Simulation summary

| formula | symmetry | system | method | remark | result |
|---|---|---|---|---|---|
| Heusler InAg<sub>2</sub>Tm | - | (110) surface plane, 9.7 Å slab | GGA-PBEsol | doubtful | magnetic moment 0.33 μ_B/atom |
| YLiS<sub>2</sub> | R-3m | - | HSE06 hybrid DFT | - | bulk modulus B<sub>0</sub> 51 GPa |
| PuOCl | P4/nmm | - | PBEsol+U | - | max. atomic spin moment m<sub>s</sub> 5.093 μB |
| TaO2F | Imma | neutral O vacancy (site 1 of 2), 32-atom cell, from the pure elements | r2SCAN meta-GGA | - | ΔE<sub>f</sub> 6.35 eV |
| Pb<sub>2</sub>MgSSe<sub>2</sub> | P3m1 | (11-20) surface plane, 4.1 Å slab | sX-LDA | - | electron affinity (EA) 3.13 eV |
| Pt<sub>7</sub>Cr | Fm-3m | iron-for-platinum substitution (Fe<sub>Pt</sub>) (next to 12 Pt), 3.57% Fe doping | r2SCAN meta-GGA | - | mean density of states in a window of roughly ±0.4 eV centred on E<sub>F</sub> 1.154 states/eV per atom; degree of spin polarisation around E<sub>F</sub> 23.77 %; M<sub>tot</sub> per cell 19.27 μB; max. atomic spin moment m<sub>s</sub> 3.546 μB |
| YSeF | P2<sub>1</sub>/m | antimony-for-selenium substitution (Sb<sub>Se</sub>) (site 4 of 4), 1 in every 16 substituted | r2SCAN meta-GGA | - | calculated occupied-unoccupied gap 0.000 eV |
| Ge<sub>2</sub>Te<sub>3</sub> | R-3m | 2D sheet, 2 monolayers | rev-vdW-DF2 | - | cleavage energy E<sub>cl</sub> 0.45 J m-2 |
| Ga<sub>2</sub>In<sub>2</sub>ScN<sub>5</sub> | Cm | - | GGA-PBEsol | doubtful | relative permittivity ε<sub>r</sub> (electronic contribution, averaged over directions) 7.064; long-wavelength index of refraction (isotropic average) 2.658 |
| CaTi2Ga4 | I4/mmm | - | SCAN+rVV10 | - | mean density of states in a window of roughly ±0.2 eV centred on E<sub>F</sub> 0.799 states/eV per atom |
| Al<sub>7</sub>Ag<sub>2</sub>La<sub>2</sub>Sr | C2/m | neutral interstitial hydrogen atom (H<sub>i</sub>), 36-atom supercell | vdW-DF-cx | - | mean density of states in a window of roughly ±0.4 eV centred on E<sub>F</sub> 0.419 states/eV per atom |
| Al<sub>2</sub>Ga<sub>5</sub>P<sub>5</sub>As<sub>2</sub> | Cm | - | r2SCAN meta-GGA | - | a 12.94 angstrom; lattice parameter b 3.903 angstrom; c 11.70 angstrom |
| CuSrSb | P6<sub>3</sub>/mmc | (11-20) surface plane, 6.7 Å slab | HSE06 hybrid DFT | - | ionization energy 4.18 eV |
| SnGeIn4Te8 | P2/m | - | r2SCAN+rVV10 | - | density ρ 6.418 g cm⁻³; average nearest-neighbour interatomic distance 2.924 angstrom; a 7.387 angstrom; lattice parameter b 4.297 angstrom; c 13.85 angstrom; conventional-cell β 100.4 ° |
| HgZn3Te4 | Cm | (010) surface, 10.9 Å film | GGA-PBEsol | - | ionization energy 5.08 eV |
| FeSeS | P21/c | - | DD-RSH-CAM | - | calculated largest gap near E<sub>F</sub> 2.357 eV; calculated occupied-unoccupied gap 2.357 eV |
| SrPb2Te3 | P-3m1 | (11-20) surface, 11.5 Å film | sX-LDA | - | calculated band gap E<sub>g</sub> 1.07 eV |
| Mg<sub>6</sub>SiCTe<sub>2</sub> | Fm-3m | - | PET-OMAD-S (machine-learned potential) | - | bulk modulus B<sub>0</sub> 58 GPa |
| Zn<sub>4</sub>VTi | P4/mmm | (110) surface plane, 5.8 Å slab | GGA-PBEsol | - | workfunction 4.26 eV |
| lithiotantite (Ta<sub>3</sub>LiO<sub>8</sub>) | - | - | GGA-PBEsol | - | enthalpy of formation -2.84 eV/atom |
| δ-Al3Ni2 | P-3m1 | Fe substituting for Ni, 1 in 18 | r2SCAN meta-GGA | - | a 4.004 angstrom; c 4.873 angstrom; average nearest-neighbor distance at the 11-coordinate dopant site 2.510 angstrom; atomic volume change ΔΩ/Ω<sub>0</sub> 0.072 % |
| MgRa<sub>2</sub>F<sub>6</sub> | I4/mmm | - | HSE06 hybrid DFT | - | a 4.125 angstrom; c 16.92 angstrom; density ρ 6.812 g cm⁻³; average nearest-neighbour interatomic distance 2.288 angstrom; separation of the closest pair of atoms 1.925 angstrom |
| PdBi<sub>2</sub> | Fm-3m | (110) surface plane, 7.2 Å slab | MGGAC | - | mean density of states in a window of roughly ±0.2 eV centred on E<sub>F</sub> 0.441 states/eV per atom |
| Bi<sub>2</sub>In<sub>6</sub>Ni | P-62m | - | PET-OMat-S (machine-learned potential) | - | enthalpy of formation 0.00 eV/atom |